With LAK, we obtain for CuPdAu2Ni2Sn4 (P3m1, trigonal) (periodic 1/1 multilayer) a mean density of states in a window of roughly ±0.4 eV centred on EF of 0.299 states/eV per atom. Calculations on intermetallic CoPt3Al2 (Cm, monoclinic) with OFR2 (remark: doubtful: it includes the strain energy of another functional's geometry) yield an enthalpy of formation of -0.59 eV per atom.